Simulation summary

According to DFT-r2SCAN, LiGaAl₂As₂Se₂ [#115] has a K0 of 54 GPa. According to r2SCAN+U, Li₉Al₁₃Cr₆O₃₀ [#10] has a K0 of 160 GPa. According to DFT-r2SCAN, Ti₃Ni₈Zn₅ [#221] has a K0 of 175 GPa. At the DFT-r2SCAN level, Mg3NiMo4N8 [P63/mmc] shows a K0 of 269 GPa. According to DFT-r2SCAN, ZnGaAsPo [#156] has a K0 of 53 GPa. At the r2SCAN+U level, V3MoO6 [R3] shows a K0 of 216 GPa. At the r2SCAN+U level, FeTiO₃F [#9] shows a K0 of 177 GPa. At the r2SCAN+U level, Fe2Mo2O9 [Cmc21] shows a K0 of 31 GPa. At the r2SCAN+U level, MoO [P-4m2] shows a K0 of 164 GPa. According to DFT-r2SCAN, Sc₃ZrGeAs₃ [#221] has a K0 of 98 GPa. According to DFT-r2SCAN, Y₂Mn₃Se₃Br₆ [#161] has a K0 of 14 GPa. At the DFT-r2SCAN level, GeBO₂ [#5] shows a K0 of 49 GPa.